DFT results

InAl2P2N (Imm2)
functional: PBE0-1/3
calculated smallest direct gap: 3.030 eV

Rb2NaLiZn2O4 (Cm)
functional: PBEsol+D3(BJ)
calculated smallest direct gap: 1.641 eV

MgInAlO4 (R3m)
functional: HSE
calculated smallest direct gap: 4.533 eV

PdPbF6 (R-3), (0001) biaxial strain, ε = -1%
functional: evGW0@r2SCAN
calculated smallest direct gap: 5.410 eV

3R-MoS2 (R3m), +1% uniaxial strain along [1-100]
functional: PBE0
calculated smallest direct gap: 2.964 eV

Mg2Zn3Se4Te (Imm2), at 2 gigapascals
functional: HSE
calculated smallest direct gap: 2.448 eV

Na3Ba3P2Sb (P-62m)
functional: HSE
calculated smallest direct gap: 1.585 eV
hole mass (harmonic mean over directions): 0.372 m_e

NaCdPSe4 (I-4)
functional: HSE
calculated smallest direct gap: 3.255 eV

MgGeP2 (P-4m2)
functional: HISS+SOC
calculated smallest direct gap: 1.388 eV
experiment: MgGeP2 (sphalerite, F-43m): band gap 2.0 eV

Sc2O2Se (P-3m1), -3% uniaxial strain along [0001]
functional: HSE
calculated smallest direct gap: 3.105 eV
energy relative to the unstrained cell: 8.362 meV/atom
uniaxial stress, positive in tension: -6.095 GPa

InAl3P3As (Pmm2), at 4.5 GPa
functional: MN15
calculated smallest direct gap: 3.359 eV

ordered Si0.5Ge0.5 (R-3m)
functional: HSE
calculated smallest direct gap: 1.398 eV

MgZnSi2N4 (I-4)
functional: evGW@r2SCAN
calculated smallest direct gap: 5.393 eV

Cs2ScAlTe4 (C2), +3% biaxial strain in the (001) plane, other dimensions held
functional: HSE
calculated smallest direct gap: 2.900 eV

Al3BN3P (P3m1)
functional: r2SCANh
calculated smallest direct gap: 2.477 eV

In4AlP3Sb2 (Imm2), at 4 gigapascals
functional: GGA-PBEsol
calculated smallest direct gap: 0.300 eV

ZnGa2SiN4 (I-42m)
functional: GW (G₀W₀@HSE06)
calculated smallest direct gap: 4.479 eV

CdHg2Zn2Se5 (Imm2)
functional: r2SCAN0
calculated smallest direct gap: 1.696 eV

KMgAsCl6 (P312), cell parameters taken from KMgSbCl6
functional: PBEsol+D3
calculated smallest direct gap: 3.435 eV

Na2TlInBr4 (P2/m)
functional: HSE
calculated smallest direct gap: 3.430 eV

AgTlI2 (I4/mcm), at 1 GPa
functional: MS2
calculated smallest direct gap: 1.600 eV

ordered Mg0.5Zn0.5Te (Pmc21)
functional: r2SCANh
calculated smallest direct gap: 2.688 eV

ordered Rb1.5K0.5Te (P-4m2)
functional: MS2
calculated smallest direct gap: 2.406 eV

SrLaLiSSe2 (Cmcm)
functional: HISS+SOC
calculated smallest direct gap: 3.033 eV